{"formula": "Au4InSn", "sg": "C2, No. 5", "xc": "PET-MAD-S 1.6 (machine-learned potential)", "remark": "doubtful", "lowest optical-branch frequency at the BZ center (negative for an imaginary mode) [cm^-1]": 23.27}
{"formula": "lonsdaleite Ge", "case": "under +2.4% shear between [11-20] and [0001]", "xc": "GGA-PBE", "lowest optical-branch frequency at the BZ center (negative for an imaginary mode) [cm^-1]": 51.95}
{"formula": "HgN2Zr", "sg": "R-3m, No. 166", "xc": "MACE-MPA-0 (machine-learned potential)", "lowest optical-branch frequency at the BZ center (negative for an imaginary mode) [cm^-1]": -57.92}
{"formula": "B12LaSn", "sg": "P4/mmm, No. 123", "xc": "MACE-MPA-0 (machine-learned potential)", "lowest optical-branch frequency at the BZ center (negative for an imaginary mode) [cm^-1]": 27.98}
{"formula": "Ag3Ni", "sg": "P4/mmm, No. 123", "xc": "PET-OMat-S (machine-learned potential)", "lowest optical-branch frequency at the BZ center (negative for an imaginary mode) [cm^-1]": 88.18}
{"formula": "CdHgS2", "sg": "P-4m2", "xc": "GGA-PBE", "lowest optical-branch frequency at the BZ center (negative for an imaginary mode) [cm^-1]": 34.17}
{"formula": "Nb3W", "sg": "P2/m, No. 10", "xc": "PET-OMat-S (machine-learned potential)", "lowest optical-branch frequency at the BZ center (negative for an imaginary mode) [cm^-1]": 123.4}
{"formula": "GeNiW", "sg": "I4mm, No. 107", "xc": "SevenNet-l3i5 (machine-learned potential)", "lowest optical-branch frequency at the BZ center (negative for an imaginary mode) [cm^-1]": 63.01}
{"formula": "PtSiTi", "sg": "F-43m, No. 216", "case": "(001) in-plane biaxial strain of -1.6%", "xc": "GGA-PBE", "lowest optical-branch frequency at the BZ center (negative for an imaginary mode) [cm^-1]": 252.3, "one-third of the trace of the high-frequency dielectric tensor": 18.18, "isotropically averaged refractive index n(λ → ∞)": 4.264}
{"formula": "tetradymite-type Sb2SeTe2", "sg": "R-3m", "case": "+3.6% uniaxial strain along [0001]", "xc": "PBE+D3(BJ)", "lowest optical-branch frequency at the BZ center (negative for an imaginary mode) [cm^-1]": 46.64}
{"formula": "TiNbC2", "sg": "P4/mmm", "case": "at 3 GPa", "xc": "GGA-PBE", "lowest optical-branch frequency at the BZ center (negative for an imaginary mode) [cm^-1]": 259.7}
{"formula": "α-GeTe", "case": "+2% (0001) biaxial strain, out-of-plane dimension fixed", "xc": "GGA-PBE", "lowest optical-branch frequency at the BZ center (negative for an imaginary mode) [cm^-1]": 83.49}